{"compound": "amorphous InGaZnO4 of low density (5.24 g/cm³)", "system": "Ga atom (bonded to 4 O; 3.19 Å from the defect) at an O vacancy (charge +2; the missing O was bonded to 2 In and 1 Ga; nearest metals In at 2.4 Å, Ga at 2.5 Å, In at 2.6 Å, Ga at 3.2 Å and In at 3.4 Å)", "method": "DFT-r2SCAN", "remark": "not checked against measurements; a learned potential made the glass; without the cell's charged background, about 0.2 eV higher per unit of positive charge; with the core hole its sign may differ", "Ga 1s binding energy shift without final-state effects, relative to the Ga average in the defect-free film [eV]": 0.45, "initial-state Ga 1s core-level binding energy shift relative to the same atom in the defect-free structure [eV]": 0.53}
{"compound": "O1 Zn1", "space_group": "P63mc, no. 186", "system": "slip by 1/3[-1-123] on the (11-22) plane, interplanar spacing 1.04 Å at the slip plane", "method": "DFT-r2SCAN", "modulus of the Burgers vector for this slip [Å]": 6.134}
{"compound": "water attack facilitated by H2SO4(aq) on the SiN_x model cluster Si(NHSiH3)2(OH)-NHSiH3 with rupture of the Si–N bond", "system": "3 additional explicit water molecules, 1 M preassociated etchant, associative pathway", "method": "LC-ωPBE-D3(BJ)/SMD//B3LYP-D4", "remark": "this method missed its lab check", "G_rel of the reactant complex (RC) at 25 °C, with the infinitely separated reactants set to zero [kJ/mol]": 11.5, "ΔG of TS1 for Si-O bond formation at 25 °C with respect to the separate reactants [kJ/mol]": 31.5, "Gibbs free energy at 25 °C of adduct intermediate Int1 referenced to the infinitely separated reactants [kJ/mol]": 14.9, "TS2 free energy referenced to the free reactants (H-transfer step, T = 25 °C) [kJ/mol]": 25.5, "Gibbs free energy of the second intermediate (adduct) relative to the separated reactants at 25 °C [kJ/mol]": 17.8, "TS3 Gibbs energy vs. free reactants (2 H transfers, 25 °C) [kJ/mol]": 25.6}
{"compound": "CH3CCHC(ads) → CH2CCHC(ads) + H(ads) on CoSi(100) with mixed Co/Si termination", "method": "harmonic transition-state theory on optB88-vdW//rev-vdW-DF2", "remark": "the same calculation in rev-vdW-DF2 missed its lab check on barriers", "log10(k_1/s⁻¹), forward step, T = 200 °C": 5.2, "log10(k_1/s⁻¹), forward step, T = 300 °C": 6.6, "log10(k_1/s⁻¹), forward step, T = 400 °C": 7.5, "log10 of the reverse rate constant in s⁻¹ at 300 °C, per site at unit coverages": 10.2}
{"compound": "H_i in a-In-Ga-Zn-O (In:Ga:Zn = 3:1:1)", "system": "E_F at the CBM, referenced to ½H2", "method": "HISS", "remark": "a learned potential made the glass; not checked against measurements", "σ(E_f) at the most stable site across samples, q = +1 [eV]": 0.14, "σ(E_f) across samples (lowest-energy site, q = -1, only the hydride for q = -1) [eV]": 0.18}
{"compound": "solid C3H9NOSi (SMILES CC(C)=NO[SiH3])", "system": "crystalline molecular solid, P21/c symmetry, primitive-cell Z = 4", "method": "rev-vdW-DF2", "remark": "this method missed its lab check on differences between like compounds; probably too high, as the crystal has no thermal expansion or disorder", "solid-to-vapor entropy change at 1 bar and 298 K [J/(mol K)]": 202}
{"compound": "Ru(0001) bearing 4.0 terrace O per nm²", "system": "etch step *RuO + *O → RuO2(g) (the Ru is an adatom, and takes O from the terrace), 1.01 nm² surface cell", "method": "rev-vdW-DF2//r2SCAN+rVV10", "remark": "not checked against measurements; a structure isn't fully relaxed", "ΔE_r to the lowest-energy adsorbed product found [eV]": -0.48}
{"compound": "the gas-phase dissociative electron attachment e⁻ + BBr3 → BBr2⁻ + Br", "method": "CCSD(T)//ωB97X-D3(BJ)", "remark": "not checked against measurements", "thermochemical threshold at 0 K [eV]": 2.47}
{"compound": "amorphous Al2O3 with 7.2 OH per nm²", "system": "reaction O-H* + Ru(EtCp)2 → O-Ru(EtCp)* + EtCpH (Ru(EtCp)2 = bis(ethylcyclopentadienyl)ruthenium) at a full inhibitor layer of bis(dimethylamino)dimethylsilane (bound by SiMe2(NMe2)2 + H* → SiC4H12N* + C2H7N; 1.8 per nm²), less one molecule per cell,, 1.11 nm² cell, gas at 10 Pa", "method": "transition-state theory on ωB97M-V//r2SCAN+rVV10", "remark": "not checked against measurements; an unconfirmed saddle; one patch of a glass that a learned potential made; the slab has a lower form; with estimated vibrations", "Arrhenius activation energy referenced to the adsorbed state at 250 °C [eV]": 2.12, "log10 k_fwd (k_fwd in s⁻¹, adsorbed reactant) at 250 °C": -8.4, "log10 of the back-reaction rate constant in s⁻¹ at 250 °C": 10.8, "base-10 logarithm of the reactive sticking coefficient, 250 °C": -15.1}
{"compound": "polar orthorhombic (Pca21) Hf0.5Zr0.5O2 with La on 6.25% of the cation sites, compensating vacancies on 1.56% of the O sites and uncompensated vacancies on 3.12% of the O sites", "system": "stress-free, one quasi-random Hf15Zr15La2O61 cell", "method": "r2SCAN+rVV10", "ECN(La)": 6.2, "average bond length of La [Å]": 2.418, "ECN(Hf)": 6.6, "average bond length of Hf [Å]": 2.130, "ECN(Zr)": 6.3, "average bond length of Zr [Å]": 2.140}
{"compound": "single gas-phase pair of neutral Ge and Re atoms", "system": "lowest-lying state found, central collision (b = 0), energy in the centre-of-mass frame", "method": "scalar-relativistic PBE0", "remark": "not checked against measurements", "distance of closest approach r_0 at E = 300 eV [Å]": 0.892, "distance of closest approach r_0 at E = 1000 eV [Å]": 0.665, "distance of closest approach r_0 at E = 3000 eV [Å]": 0.4918}
{"compound": "gaseous methoxo(methyl)bis(methylcyclopentadienyl)hafnium (Hf(MeCp)2Me(OMe))", "system": "C atom (bonded to 3 H and Hf), isolated molecule", "method": "r2SCAN on r2SCAN+rVV10 geometries", "ground-state partial charge on C from Bader analysis [e]": -0.43, "Q_Bader of C (final state, incl. core-hole charge) [e]": -1.20}
{"compound": "interstitial hydrogen in amorphous indium zinc oxide (In:Zn = 2:1)", "system": "site average", "method": "DD-PBE0", "remark": "a learned potential made the glass; not checked against measurements; only 9 of 32 sites gave a value; in r2SCAN it would probably ionise first at most sites; a larger cell would probably lower r2SCAN's barrier at most sites", "lowest elementary-step barrier for H leaving a metal to become a hydroxyl, charge -1 [eV]": 1.26}
{"compound": "gaseous RuMe(CO)", "system": "name: carbonyl(methyl)ruthenium", "method": "ωB97M-V//ωB97X-D3(BJ)", "remark": "not checked against measurements; a ground state's spin is unsure", "adiabatic EA [eV]": 1.13, "vertical electron detachment energy of the anion [eV]": 1.93}
{"compound": "Pd", "space_group": "Fm-3m", "system": "interstitial C, most stable site, C next to 6 Pd", "method": "DFT-r2SCAN", "remark": "run without spin, though r2SCAN would give the crystal moments", "C LVM energy (lowest of 3 modes, fixed host) [meV]": 62, "ħω_2 of C in the frozen host (ω_1 ≤ ω_2 ≤ ω_3) [meV]": 62, "ħω_max of the three C modes (fixed host) [meV]": 62}
{"compound": "hydrogen-terminated Si(001)-2×1 surface", "system": "reaction Si3H8(g) + H* → SiH3* + Si2H6(g) (exchange with a surface group; the molecule's Si atom gives one of its own H atoms to the leaving group, and takes the surface's) at a surface Ge atom next to Si, 2.36 nm² surface cell", "method": "ωB97M-V//r2SCAN+rVV10", "remark": "not checked against measurements", "reactant adsorption energy (negative if bound) [eV]": -0.58, "E(separated products) − E(separated reactants) [eV]": -0.42, "ΔE_rxn from the separated reactants to the adsorbed products, prior to desorption [eV]": -0.88, "energy required to desorb the gaseous product [eV]": 0.46}
{"compound": "monoclinic HfO2", "space_group": "P21/c", "system": "interstitial Ir, net spin 1 μB at charge 0 and 0 μB at charge -1, in a metastable form at charge -1", "method": "DFT-r2SCAN", "remark": "one charge is never the lowest (negative U); the host also self-traps holes; such barriers missed their lab check, and real ones can be far lower", "Marcus activation energy for hole capture by the defect in charge state -1 [eV]": 0.69}
{"compound": "orthorhombic (Pca2_1) Hf0.5Zr0.5O2(001) ferroelectric capacitor with Ti-terminated TiN(111) electrodes at zero bias", "system": "8 cation planes thick, ordered alloy, at +2% biaxial strain, rock-salt TiN strained to fit the film, abrupt single-domain model, polarization counted from cubic fluorite", "method": "PBEsol with a finer k-mesh on r2SCAN+rVV10 geometries", "remark": "the same calculation in HSE06 missed its lab check; a band edge is near the Fermi level in r2SCAN+rVV10, so carriers may spill into the film", "electron SBH at the interface on the tail side of the polarization vector [eV]": 0.63, "φ_Bn at the interface where P points from the film into the electrode [eV]": 0.27, "depth of the valence-band maximum below the electrode Fermi level (P away from the interface) [eV]": 3.41, "hole injection barrier at the electrode to which the polarization points [eV]": 3.76}
{"compound": "amorphous Si3N4 surface with 4.3 NH2 nm⁻² and 4.3 NH nm⁻²", "system": "reaction N-H* + Hf(OiPr)4 → N-Hf(OiPr)3* + iPrOH (Hf(OiPr)4 = tetraisopropoxohafnium) at a full inhibitor layer of acetylacetone (enol) (bound by Hacac + NH2* → C5H7O2* + NH3; 3.4 per nm²), less one molecule per cell,, 1.16 nm² supercell", "method": "ωB97M-V//r2SCAN+rVV10", "remark": "not checked against measurements; from a constrained structure, not a true saddle; its edge-sharing tetrahedra may be unusually reactive; one patch of a glass that a learned potential made; the slab has a lower form", "apparent activation energy relative to the separated reactants [eV]": 1.09, "change in transition-state energy on inhibition, inhibited minus uninhibited, most favourable site on each surface [eV]": 2.31}
{"compound": "CH2OH/δ-Ni2Si(100) (Ni-terminated, axes b < a < c)", "method": "rev-vdW-DF2", "net Bader charge of the adsorbate [e]": -0.20, "ΔΦ (after minus before adsorption) at one adsorbate per 1.05 nm² [eV]": -0.31, "highest harmonic wavenumber of the adsorbate [cm-1]": 3592}
{"compound": "Ge(100)-(2×1):H with one H bonded to each Ge of every dimer", "system": "band of the Ge-H stretch of GeH bonded to three Ge (2 modes per cell) at the reacting site after the step Ge-H* + MoO2Cl2 → Ge-MoO2Cl* + HCl, cell area 1.3 nm²", "method": "rev-vdW-DF2", "remark": "the product may have lower forms", "mean bond length ⟨r⟩ of the stretching bonds [Å]": 1.551}
{"compound": "Cl-terminated Si(100)-(2×1), one Cl per surface dimer atom", "system": "PH3 adsorbed, 1.18 nm² supercell", "method": "transition-state theory on HSE06-D3(BJ)//r2SCAN+rVV10", "remark": "not checked against measurements", "E_a(molecular desorption, 250 °C) in the Arrhenius rate law [eV]": 0.07, "log10(k_des/s⁻¹) for molecular desorption at 150 °C": 12.5, "log10(k_des/s⁻¹) for molecular desorption at 250 °C": 12.7, "log10(k_des/s⁻¹) for molecular desorption at 350 °C": 12.8, "log10(k_des/s⁻¹) for molecular desorption at 450 °C": 12.8}
{"compound": "Rh", "space_group": "Fm-3m, no. 225", "system": "free-standing (111) nanofilm (thickness 1.1 nm), slab of 5 atomic layers, ordered Cl adlayer (8 atoms/nm²) on the top surface, 300 K, transport along [1-21]", "method": "RPBE on rescaled r2SCAN geometries", "remark": "not checked against measurements; the adsorbed atoms are so close that they probably repel and overlap", "G_ball/W (ΔE_F = -0.2 eV) [G₀/nm]": 23.6, "G_ball/W (ΔE_F = -0.1 eV) [G₀/nm]": 22.2, "G_ball/W (ΔE_F = +0.1 eV) [G₀/nm]": 21.2, "G_ball/W (ΔE_F = +0.2 eV) [G₀/nm]": 21.6}
{"compound": "amorphous indium gallium zinc oxide with an atomic ratio of In:Ga:Zn = 4:2:3", "system": "O atom (bonded to 2 In, 1 Ga and 1 Zn; 2.53 Å from the defect) at interstitial H (charge -1; as H on metal; nearest metals Zn at 1.7 Å, In at 2.0 Å, Ga at 2.5 Å, Zn at 3.0 Å and In at 3.1 Å)", "method": "DFT-r2SCAN", "remark": "not checked against measurements; a learned potential made the glass; usually not the lowest form at this charge; includes a lasting rearrangement of the glass; without the cell's charged background, about 0.2 eV higher per unit of positive charge; with the core hole its sign may differ", "O 1s binding energy shift without final-state effects, relative to the O average in the defect-free film [eV]": 0.03, "initial-state O 1s core-level binding energy shift relative to the same atom in the defect-free structure [eV]": -0.44}